Simulation summary

Pb2FeNbO6 [C2/m] by the learned potential PET-OMATPES, at its own relaxed structure and not DFT's → volume in a learned potential, at its own relaxed structure 15.83 Å³ per atom, formation energy in a learned potential, at its own relaxed structures -1.865 eV per atom, energy above rivals in a learned potential, at its own relaxed structures 45 meV per atom
BaLaAlRuO6 [R3] by the learned potential PET-MAD, at its own relaxed structure and not DFT's → volume in a learned potential, at its own relaxed structure 11.87 Å³ per atom, formation energy in a learned potential, at its own relaxed structures -2.720 eV per atom, energy above rivals in a learned potential, at its own relaxed structures 109 meV per atom
LuU3N4 [I4/mmm] by the learned potential PET-OMATPES, at its own relaxed structure and not DFT's → volume in a learned potential, at its own relaxed structure 14.29 Å³ per atom, formation energy in a learned potential, at its own relaxed structures -1.657 eV per atom, energy above rivals in a learned potential, at its own relaxed structures 43 meV per atom
Co2FeTaO6 [R3] by the learned potential PET-OMATPES, at its own relaxed structure and not DFT's → volume in a learned potential, at its own relaxed structure 10.57 Å³ per atom, formation energy in a learned potential, at its own relaxed structures -1.908 eV per atom, energy above rivals in a learned potential, at its own relaxed structures 60 meV per atom
LiCr2F6 [Pmmm] by the learned potential PET-OMATPES, at its own relaxed structure and not DFT's → volume in a learned potential, at its own relaxed structure 13.03 Å³ per atom, formation energy in a learned potential, at its own relaxed structures -2.976 eV per atom, energy above rivals in a learned potential, at its own relaxed structures 86 meV per atom
BeCoSiO4 [I212121] by the learned potential PET-OMATPES, at its own relaxed structure and not DFT's → volume in a learned potential, at its own relaxed structure 9.42 Å³ per atom, formation energy in a learned potential, at its own relaxed structures -2.395 eV per atom, energy above rivals in a learned potential, at its own relaxed structures 87 meV per atom
K3CuBe2As3 [P-62m] by the learned potential PET-MAD, at its own relaxed structure and not DFT's → volume in a learned potential, at its own relaxed structure 23.18 Å³ per atom, formation energy in a learned potential, at its own relaxed structures -0.443 eV per atom, energy above rivals in a learned potential, at its own relaxed structures 61 meV per atom
RhPtAg2Zn4 [P4/mmm] by the learned potential PET-MAD, at its own relaxed structure and not DFT's → volume in a learned potential, at its own relaxed structure 14.66 Å³ per atom, formation energy in a learned potential, at its own relaxed structures -0.334 eV per atom, energy above rivals in a learned potential, at its own relaxed structures 25 meV per atom
Bi2Mn3O8F2 [C2/m] by the learned potential PET-OMATPES, at its own relaxed structure and not DFT's → volume in a learned potential, at its own relaxed structure 12.70 Å³ per atom, formation energy in a learned potential, at its own relaxed structures -1.952 eV per atom, energy above rivals in a learned potential, at its own relaxed structures 35 meV per atom
YSc2Te2Br5 [P-1] by the learned potential PET-MAD, at its own relaxed structure and not DFT's → volume in a learned potential, at its own relaxed structure 36.64 Å³ per atom, formation energy in a learned potential, at its own relaxed structures -1.853 eV per atom, energy above rivals in a learned potential, at its own relaxed structures 24 meV per atom
LaGdN6H12 [R-3] by the learned potential PET-OMATPES, at its own relaxed structure and not DFT's → volume in a learned potential, at its own relaxed structure 9.78 Å³ per atom, formation energy in a learned potential, at its own relaxed structures -0.629 eV per atom, energy above rivals in a learned potential, at its own relaxed structures -29 meV per atom
La2Pt4Be3Si [Ibam] by the learned potential PET-MAD, at its own relaxed structure and not DFT's → volume in a learned potential, at its own relaxed structure 17.28 Å³ per atom, formation energy in a learned potential, at its own relaxed structures -0.942 eV per atom, energy above rivals in a learned potential, at its own relaxed structures 71 meV per atom
RuP3 [P-1] by the learned potential PET-MAD, at its own relaxed structure and not DFT's → volume in a learned potential, at its own relaxed structure 15.91 Å³ per atom, formation energy in a learned potential, at its own relaxed structures -0.539 eV per atom, energy above rivals in a learned potential, at its own relaxed structures 60 meV per atom
Ca2Lu3As3 [Cmcm] by the learned potential PET-MAD, at its own relaxed structure and not DFT's → volume in a learned potential, at its own relaxed structure 23.59 Å³ per atom, formation energy in a learned potential, at its own relaxed structures -1.106 eV per atom, energy above rivals in a learned potential, at its own relaxed structures 187 meV per atom
Cs2V2S5 [I41/amd] by the learned potential PET-OMATPES, at its own relaxed structure and not DFT's → volume in a learned potential, at its own relaxed structure 29.24 Å³ per atom, formation energy in a learned potential, at its own relaxed structures -1.152 eV per atom, energy above rivals in a learned potential, at its own relaxed structures 145 meV per atom
Th2CoGe3 [Cmmm] by the learned potential PET-OMATPES, at its own relaxed structure and not DFT's → volume in a learned potential, at its own relaxed structure 21.76 Å³ per atom, formation energy in a learned potential, at its own relaxed structures -0.622 eV per atom, energy above rivals in a learned potential, at its own relaxed structures 131 meV per atom
Y2TcO5 [C2/m] by the learned potential PET-MAD, at its own relaxed structure and not DFT's → volume in a learned potential, at its own relaxed structure 13.10 Å³ per atom, formation energy in a learned potential, at its own relaxed structures -3.053 eV per atom, energy above rivals in a learned potential, at its own relaxed structures 0.0 meV per atom
NaRhSe [P4/nmm] by the learned potential PET-MAD, at its own relaxed structure and not DFT's → volume in a learned potential, at its own relaxed structure 18.97 Å³ per atom, formation energy in a learned potential, at its own relaxed structures -0.551 eV per atom, energy above rivals in a learned potential, at its own relaxed structures 250 meV per atom
Sr3Os2V2O12 [P4/mmm] by the learned potential PET-OMATPES, at its own relaxed structure and not DFT's → volume in a learned potential, at its own relaxed structure 12.06 Å³ per atom, formation energy in a learned potential, at its own relaxed structures -2.304 eV per atom, energy above rivals in a learned potential, at its own relaxed structures 111 meV per atom
V4FeP4 [I4/m] by the learned potential PET-OMATPES, at its own relaxed structure and not DFT's → volume in a learned potential, at its own relaxed structure 14.00 Å³ per atom, formation energy in a learned potential, at its own relaxed structures -0.730 eV per atom, energy above rivals in a learned potential, at its own relaxed structures 95 meV per atom
BaPd4Si [Cmcm] by the learned potential PET-MAD, at its own relaxed structure and not DFT's → volume in a learned potential, at its own relaxed structure 18.58 Å³ per atom, formation energy in a learned potential, at its own relaxed structures -0.609 eV per atom, energy above rivals in a learned potential, at its own relaxed structures 82 meV per atom
Ba6Fe3Ge5Te5 [R-3m] by the learned potential PET-OMATPES, at its own relaxed structure and not DFT's → volume in a learned potential, at its own relaxed structure 32.38 Å³ per atom, formation energy in a learned potential, at its own relaxed structures -1.238 eV per atom, energy above rivals in a learned potential, at its own relaxed structures 33 meV per atom
Tc4CH [Cmcm] by the learned potential PET-MAD, at its own relaxed structure and not DFT's → volume in a learned potential, at its own relaxed structure 11.11 Å³ per atom, formation energy in a learned potential, at its own relaxed structures 0.019 eV per atom, energy above rivals in a learned potential, at its own relaxed structures 103 meV per atom
UMnC2 [Pnma] by the learned potential PET-OMATPES, at its own relaxed structure and not DFT's → volume in a learned potential, at its own relaxed structure 11.83 Å³ per atom, formation energy in a learned potential, at its own relaxed structures -0.220 eV per atom, energy above rivals in a learned potential, at its own relaxed structures 25 meV per atom